Nb substituting for Ti (site 2 of 2) in Ta5Ti3C8 in C222 (1 in 6) was studied in SCAN+rVV10, where its density of states within about 0.4 eV of the Fermi level equals 0.293 states/eV per atom.

A Ni dopant on a Pt site (NiPt) (site 1 of 2) in Al16Pt7Ti6 in Fm-3m (1 in every 7 substituted) was studied in HSE06, where its density of states within about 0.4 eV of the Fermi level equals 0.238 states/eV per atom.

Within PBEsol, Pb substituting for V in A15 V3Ge in Pm-3n (1 in 24) is found to have a density of states within about 0.4 eV of the Fermi level of 0.955 states/eV per atom.

Ba3InO in Pm-3m was studied in PBEsol, where its density of states within about 0.4 eV of the Fermi level equals 0.785 states/eV per atom, its shear modulus (Hill average) equals 17.52 GPa, its Young's modulus (Hill average) equals 45.30 GPa, its elastic constant C11 equals 57.12 GPa, its elastic constant C12 equals 26.00 GPa and its elastic constant C44 equals 18.97 GPa.

Within PBEsol, FeAl5 in I4/mcm is found to have a density of states within about 0.4 eV of the Fermi level of 0.616 states/eV per atom.

Within PBEsol, a neutral Ga vacancy (VGa) in Ga2CuSc2 in P4/mbm (calculated in a cell of 30 atoms) is found to have a density of states within about 0.4 eV of the Fermi level of 0.675 states/eV per atom.

A Rh dopant on a Sn site (RhSn) in zeta′-SnAu5 (1 in every 4 substituted) was studied in HSE06, where its density of states within about 0.4 eV of the Fermi level equals 0.303 states/eV per atom.

Within r2SCAN+SOC, Nb5Cu4Si4 in I4/m is found to have a density of states within about 0.4 eV of the Fermi level of 0.315 states/eV per atom.

Within PBEsol, Zn3Cu2Ca in P6/mmm is found to have a density of states within about 0.4 eV of the Fermi level of 0.439 states/eV per atom.

Within OFR2, tetragonal AlPt3 in P4/mbm is found to have a density of states within about 0.4 eV of the Fermi level of 0.535 states/eV per atom.

Ag4Y3Ca in P4/mmm was studied in WC, where its density of states within about 0.4 eV of the Fermi level equals 0.739 states/eV per atom.

Within PBEsol, an Y dopant on a Sc site (YSc) in AlZnSc2 in P4/mmm (25% Y doping) is found to have a density of states within about 0.4 eV of the Fermi level of 0.627 states/eV per atom.

A neutral Pd vacancy (VPd) (site 2 of 2) in Pd3Ti in I4/mmm (calculated in a cell of 32 atoms) was studied in HSE06, where its density of states within about 0.4 eV of the Fermi level equals 0.372 states/eV per atom.

A Pb dopant on an In site (PbIn) (next to 6 Au and 4 Cu) in In2CuAu3 in P4mm (1 in every 8 substituted) was studied in PBEsol, where its density of states within about 0.4 eV of the Fermi level equals 0.324 states/eV per atom.

As substituting for Se (next to 3 Mo) in TiMo3Se6Te2 in Imm2 (1 in 12) was studied in LDA, where its density of states within about 0.4 eV of the Fermi level equals 0.580 states/eV per atom.

An I dopant on a Te site (ITe) (6-fold site) in Bi2Te3-type indium(III) telluride in R-3m (1 in every 21 substituted) was studied in LDA (remark: doubtful: the result may owe much to the strain of another method's geometry), where its density of states within about 0.4 eV of the Fermi level equals 0.191 states/eV per atom.

An In dopant on a Ge site (InGe) (site 3 of 10) in Ge10Si5C in Pm (1 in every 20 substituted) was studied in LDA, where its density of states within about 0.4 eV of the Fermi level equals 0.128 states/eV per atom.

Zn4Mn3Sc2 in Fmmm was studied in r2SCAN, where its density of states within about 0.4 eV of the Fermi level equals 0.593 states/eV per atom.

Rh2V5Ta in P-4m2 was studied in HISS, where its density of states within about 0.4 eV of the Fermi level equals 0.459 states/eV per atom.

Within PBEsol+SOC, a Re dopant on a Si site (ReSi) in CsCl-type ruthenium monosilicide in Pm-3m (1 in every 16 substituted) (remark: doubtful: the run may have ended in a false, metastable or unconverged electronic or spin state) is found to have a density of states within about 0.4 eV of the Fermi level of 0.361 states/eV per atom, a net spin moment of the cell of 0.001 μB and a largest spin moment on one atom of 0.003 μB.

Within r2SCAN+SOC, a Pb dopant on a Si site (PbSi) (next to 4 Ge) in Sn3Ge8Si3 in P1 (1 in every 6 substituted) is found to have a density of states within about 0.4 eV of the Fermi level of 0.061 states/eV per atom.

Within optB86b-vdW, MoN in P63/mmc is found to have a density of states within about 0.4 eV of the Fermi level of 0.449 states/eV per atom.

As measured, Fe5Si3 (P63/mcm) has an ordered moment of 1.05 μB (Mn5Si3 type, for Fe, one of two inequivalent Fe sites). Within r2SCAN+rVV10, Fe5Si3 in P63/mcm is found to have a density of states within about 0.4 eV of the Fermi level of 0.699 states/eV per atom, a spin polarisation near the Fermi level of -61.33 % and a largest spin moment on one atom of 2.319 μB.

Within LDA, ordered V2In0.5Al0.5C in P-6m2 is found to have a density of states within about 0.4 eV of the Fermi level of 0.621 states/eV per atom.